Calculated properties

HSE06 on r2SCAN geometries run on amorphous oxide with a metal composition of In:Ga:Zn = 1:3:2, Zn atom (bonded to 4 O at 1.94 to 2.03 Å), non-defective cell, melt-quench realization 5 (remark: such values missed their lab check; a learned potential made the glass) finished: ⁶⁷Zn C_Q = -14.5 MHz
DFT (r2SCAN) run on Si3N4 (silicon nitride), N recoil, β-Si3N4 lattice, site on a triad axis, 3-fold coordinated by Si, cell size 182 atoms, temperature 0 K, knock-on misaligned from [11-20] by ca. 3° and aimed 22° off a bonded neighbour, N atom at a lateral offset of 0.2 Å and a forward distance of 4.8 Å, one event with 32.6 eV imparted to the struck atom (remark: not checked against measurements) finished: stored energy E_stored of the displacement damage after structural relaxation = 9.69 eV
ωB97M-V//PBE0-D3(BJ) run on the gas-phase reaction BH2(NiPr2) → BH3 + iPrN=CMe2 (remark: not checked against measurements; the saddle lies below the separated products) finished: one-step activation enthalpy at 298 K = 186.4 kJ/mol, ΔG^‡ for one step at 298 K, 1 bar = 185 kJ/mol, ΔG^‡ for one step at 500 K, 1 bar = 183 kJ/mol, ΔG^‡ for one step at 700 K, 1 bar = 181 kJ/mol
rev-vdW-DF2 run on CHICO on Ru(0001) (remark: some starts fell apart, so it may be short-lived) finished: C–I bond distance in the adsorbate = 2.27 Å
LDA on r2SCAN geometries run on AlN (aluminum nitride) (F-43m, No. 216), four-layer hexagonal inclusion on (111), upper and lower faces combined (remark: not checked against measurements) finished: fault energy per unit area = -309 mJ/m²
transition-state theory on rev-vdW-DF2//r2SCAN+rVV10 run on W (110), bare, tetrakis(dimethylamido)hafnium adsorbed on a full inhibitor layer of acetylacetone (enol) (bound by Hacac → C5H7O2* + ½ H2; 2.7 per nm²), less one molecule per cell,, 1.48 nm² supercell, gas pressure 10 Pa (remark: not checked against measurements; with estimated vibrations) finished: lg θeq for molecular adsorption at 250 °C, with no reactions considered = -9.1
transition-state theory on RPBE//r2SCAN+rVV10 run on otherwise clean silicon (001)-(2×1) surface, reaction GeH3* → GeH2* + H* (decomposition of an adsorbed fragment; the group's H moves to a surface Si atom that is bonded to its site, and its Ge atom bonds to a surface Si atom that is bonded to its site) at neighbouring atoms of two dimers in one row (Si-GeH3 and Si-H), 2.36 nm² supercell (remark: r2SCAN+rVV10 missed its lab check on barriers; a state with two lone dangling bonds may have a lower, spin-polarized form; the path was followed in a higher electronic state) finished: log10 k (k in s⁻¹) at 400 °C = 9.3, log10 k (k in s⁻¹) at 600 °C = 10.0, log10 k (k in s⁻¹) at 800 °C = 10.4, log10 k (k in s⁻¹) at 1000 °C = 10.7
scalar-relativistic PBE0 run on free pair of neutral hafnium and lead atoms, lowest-energy state found, zero impact parameter, as a function of c.m. collision energy (remark: not checked against measurements) finished: classical turning point at 300 eV = 1.025 Å, classical turning point at 1000 eV = 0.779 Å, classical turning point at 3000 eV = 0.588 Å
CCSD(T)//ωB97X-D3(BJ) run on the gas-phase silylation ZrCl4 + SiH4 → Zr(SiH3)Cl3 + HCl (remark: not checked against measurements) finished: ΔrH(298 K) = 199.0 kJ/mol
PBEsol ΔSCF on r2SCAN+rVV10 geometries run on uncovered (111) face of CoSi2 with a terminal silicon–cobalt–silicon trilayer, I atom (bonded to Co and Si of the surface; one of 2 alike) of reacted SiH2I2 (split into SiH2 (on Co and Si) and 2 × I (on Co and Si)), coverage 0.91 × 10¹⁴ cm⁻² (remark: not checked against measurements; other products may be lower) finished: chemical shift of the iodine 3d5/2 binding energy relative to iodine bonded to silicon in SiH2I2 vapour, corrected by adding the work function of the adsorbate-free surface = -1.96 eV
r2SCAN + SOC run on La2Al2I (P6_3/mmc, No. 194), r2SCAN lattice parameters and atomic positions (remark: without dispersion, so weakly bound layers or chains may lie too far apart) finished: vF (Fermi-surface average) = 5.15 ×10⁵ m/s
DFT (r2SCAN) run on substitutional F at the O site in amorphous InGaZnO4 quenched at 3 K/ps, host O site (original neighbors: Ga 1.87 Å, Zn 2.06 Å, In 2.12 Å), Fermi level: CBM, references: 1/2 F2, 1/2 O2 (remark: a learned potential made the glass; not checked against measurements; one site in one model) finished: formation energy of the defect in the -1 charge state = 0.63 eV